{"formula": "trigonal Zn2MnAs2", "sg": "P-3m1", "xc": "r2SCAN+rVV10", "density [g/cm³]": 6.08, "energy above competing phases [meV/atom]": 38, "cohesive energy [eV/atom]": 2.83}
{"formula": "MnAl2", "sg": "I4/mmm", "case": "no spin", "xc": "r2SCAN", "density [g/cm³]": 4.66, "cohesive energy [eV/atom]": 3.53, "states at Fermi level [per eV per atom]": 2.237}
{"formula": "orthorhombic Ga2InAsP2", "sg": "Imm2", "xc": "r2SCAN+rVV10", "density [g/cm³]": 4.80, "energy above competing phases [meV/atom]": 47, "cohesive energy [eV/atom]": 3.56}
{"formula": "orthorhombic hydrogen chloride", "experiment": "density 1.56 g/cm³ (solid, corrected to 0 K)", "xc": "r2SCAN+D4", "density [g/cm³]": 1.61, "energy above competing phases [meV/atom]": -528}
{"formula": "cubic SnRh", "sg": "P213", "xc": "r2SCAN", "density [g/cm³]": 10.75, "energy above competing phases [meV/atom]": 27, "cohesive energy [eV/atom]": 4.81, "states at Fermi level [per eV per atom]": 0.22}
{"formula": "Li3MgB4", "sg": "P-6m2", "xc": "r2SCAN", "density [g/cm³]": 1.68, "cohesive energy [eV/atom]": 4.06, "states at Fermi level [per eV per atom]": 0.135}
{"formula": "hexagonal Tl2Pd3Ba", "sg": "P6mm", "xc": "r2SCAN", "density [g/cm³]": 10.49, "energy above competing phases [meV/atom]": -27, "cohesive energy [eV/atom]": 3.57, "states at Fermi level [per eV per atom]": 0.29}
{"formula": "wolframite-type magnesium molybdate", "sg": "P2/c", "xc": "r2SCAN+rVV10", "density [g/cm³]": 4.73, "energy above competing phases [meV/atom]": -76, "cohesive energy [eV/atom]": 5.73}